According to BLYP+D3, ordered SnBr0.5I1.5 (space group P3m1, no. 156) has an E_form of -1.0 eV atom⁻¹. According to vdW-DF-cx, Ta3VC4 (space group Pmmm) has an E_form of -0.6 eV atom⁻¹.